DFT results

Compound	Theory	Remark	ΔE_seg (reference: same defect in bulk RuAl, negative = segregation favored) [eV]
diffusion of the Al vacancy along the Σ9 (221)[1-10] symmetric tilt grain boundary in CsCl-type RuAl	r2SCAN meta-GGA	not checked against measurements; not relaxed in its magnetic state	-1.14